r2SCAN-L predicts that Sn incorporated on the Ti sublattice (Sn_Ti) (site 1 of 2) in ZrTi2NbN4 [No. 99] (sublattice concentration 1/8) (remark: doubtful: it includes the strain energy of another functional's geometry) has a ΔE_sub of 6.30 eV. PET-OMat-S (machine-learned potential) gives In substituting for Au in YAu2 [I4/mmm] (1 in 18) a ΔE_sub of 0.81 eV. DFT-PBEsol gives Se incorporated on the C sublattice (Se_C) in V2GaC MAX phase (sublattice concentration 1/8) a ΔE_sub of 3.84 eV. DFT-HSE06 predicts that Te incorporated on the Sb sublattice (Te_Sb) in SrCu2SnSb2 [No. 164] (sublattice concentration 1/8) has a ΔE_sub of -0.35 eV. PET-OMat-S (machine-learned potential) gives Y incorporated on the Bi sublattice (Y_Bi) (site 1 of 2) in rhombohedral BaBiO3 (sublattice concentration 1/6) a ΔE_sub of -6.03 eV. SCAN predicts that Se incorporated on the B sublattice (Se_B) in AlB2-type TiB2 (sublattice concentration 1/16) (remark: doubtful: it includes the strain energy of another functional's geometry) has a ΔE_sub of 6.63 eV. DFT-PBEsol predicts that Ge substituting for Al (next to 8 Al, 2 Nb and 2 Ta) in TaNbMoAl9 [Fmm2] (1 in 27) has a ΔE_sub of 0.71 eV. r2SCAN+rVV10 gives Ga incorporated on the Pt sublattice (Ga_Pt) (next to 2 Co, 4 Fe, 2 Ni and 4 Pt) in Fe4Co2Pt5Ni5 [No. 38] (sublattice concentration 1/10) (remark: doubtful: it includes the strain energy of another functional's geometry) a ΔE_sub of -0.36 eV. r2SCAN+D3(BJ)-ATM gives S substituting for Se in Zn3Se2Te [I-4m2] (1 in 10) a ΔE_sub of -0.27 eV. DFT-PBEsol predicts that Ga substituting for Cd in CdHgZn2S4 [Pm] (1 in 4) has a ΔE_sub of 0.56 eV. N12 predicts that Fe incorporated on the Al sublattice (Fe_Al) (site 2 of 3) in WAl5 [No. 182] (sublattice concentration 1/40) (remark: doubtful: it includes the strain energy of another functional's geometry) has a ΔE_sub of 0.67 eV. DFT-r2SCAN gives Al substituting for B (site 2 of 2) in Ca4LuB3O10 [Cm] (1 in 6) a ΔE_sub of 0.37 eV. r2SCAN+rVV10 gives Pt incorporated on the Pd sublattice (Pt_Pd) (site 3 of 7) in Pd13Cu3 [No. 38] (sublattice concentration 1/26) (remark: doubtful: it includes the strain energy of another functional's geometry) a ΔE_sub of -0.15 eV. DFT-HSE06 predicts that Si incorporated on the P sublattice (Si_P) in Ba4Au2AsP [No. 10] (sublattice concentration 1/4) (remark: doubtful: it includes the strain energy of another functional's geometry) has a ΔE_sub of 2.78 eV. DFT-PBEsol predicts that S incorporated on the N sublattice (S_N) in Sr3MnN3 [No. 176] (sublattice concentration 1/12) has a ΔE_sub of -0.46 eV. GAM gives Se incorporated on the Te sublattice (Se_Te) (7-fold site) in CuAu2Te4 [No. 12] (sublattice concentration 1/16) (remark: doubtful: it includes the strain energy of another functional's geometry) a ΔE_sub of 0.03 eV. DFT (LDA) predicts that Bi incorporated on the Ti sublattice (Bi_Ti) in TiSi2 [No. 153] (sublattice concentration 1/9) (remark: doubtful: it includes the strain energy of another functional's geometry) has a ΔE_sub of 5.28 eV. DFT-r2SCAN predicts that P incorporated on the N sublattice (P_N) (6-fold site) in LaTaN2O [No. 42] (sublattice concentration 1/16) has a ΔE_sub of 2.95 eV. rVV10+SOC gives As incorporated on the Sn sublattice (As_Sn) in Ti3Sn [No. 221] (sublattice concentration 1/8) a ΔE_sub of -0.57 eV. DFT-PBEsol predicts that Cl incorporated on the N sublattice (Cl_N) in rock-salt HfN [No. 225] (sublattice concentration 1/27) (remark: doubtful) has a ΔE_sub of 5.17 eV. AM05 predicts that Pt incorporated on the Cu sublattice (Pt_Cu) in stannite Cu2HgGeS4 [No. 121] (sublattice concentration 1/8) (remark: doubtful: it includes the strain energy of another functional's geometry) has a ΔE_sub of 1.46 eV. DFT-HSE06 gives Zn incorporated on the Al sublattice (Zn_Al) in TiTaAl2 [No. 123] (sublattice concentration 1/16) a ΔE_sub of 0.56 eV. DFT-r2SCAN predicts that Al incorporated on the B sublattice (Al_B) in Nb5BSi3 [No. 193] (sublattice concentration 1/4) has a ΔE_sub of 2.35 eV. r2SCAN+rVV10 predicts that Ni incorporated on the Rh sublattice (Ni_Rh) (next to 8 Rh and 4 Ru) in Ru4Rh5 [No. 139] (sublattice concentration 1/15) has a ΔE_sub of 0.37 eV.